DFT results

We ran PBE0-D3(BJ)//ωB97X-D3(BJ) on the Zr + NH<sub>2</sub> dissociation channel of the isolated Zr(NH<sub>2</sub>) molecule (remark: not checked against measurements; a ground state's spin is unsure; an atom's spin-orbit lowering may be too small) and found that its bond dissociation energy at 0 K is 4.01 eV. When an O atom (bonded to 2 In and 2 Zn; 3.73 Å from the defect) at an O vacancy holding one H (charge -1; as H on metal; the missing O was bonded to 1 In, 1 Ga and 2 Zn; nearest metals Zn at 1.8 Å, In at 2.0 Å, Ga at 2.2 Å, Zn at 2.3 Å and In at 3.4 Å) in InGaZnO<sub>4</sub> (amorphous, quench rate = 270 K/ps) is calculated with r²SCAN (remark: such values missed their lab check; a learned potential made the glass; it may ionize in a larger cell; metals trap two of the electrons, and in HSE06 such forms are almost never as stable as charge +1; includes a lasting rearrangement of the glass; the sign means little, as η is near 1), the quadrupole coupling C_Q of ¹⁷O is 2.71 MHz and the field-gradient asymmetry η is 0.92.